DFT (PBEsol) gives Cs₂Ag₂TiSe₄ in C222, no. 21 (remark: without LO-TO splitting) a highest Γ-point phonon frequency of 325 cm^-1.

DFT (PBEsol) gives BaMgAlSn2 in I-4m2 (+0.75% shear strain between [001] and [100]) (remark: without LO-TO splitting) a highest Γ-point phonon frequency of 238 cm^-1.

DFT (PBEsol) predicts that MgNbAl4 in F-43m (remark: without LO-TO splitting) has a highest Γ-point phonon frequency of 528 cm^-1.

r2SCAN meta-GGA predicts that In₆AlP₇ in R3m, no. 160 (remark: without LO-TO splitting) has a highest Γ-point phonon frequency of 441 cm^-1.

EAM (force field) gives Ti₅Mo in P-1, no. 2 (remark: without LO-TO splitting) a highest Γ-point phonon frequency of 305 cm^-1.

DFT (PBEsol) gives alpha-TiPt (remark: without LO-TO splitting) a highest Γ-point phonon frequency of 258 cm^-1.

r2SCAN meta-GGA predicts that Y₂CrN in R-3m, no. 166 ((0001) in-plane biaxial strain of -1.5%) (remark: without LO-TO splitting) has a highest Γ-point phonon frequency of 378 cm^-1.

HSEsol gives NbIrCo₂ in P4/mmm, no. 123 ((110) in-plane biaxial strain of +1.6%) (remark: without LO-TO splitting) a highest Γ-point phonon frequency of 267 cm^-1.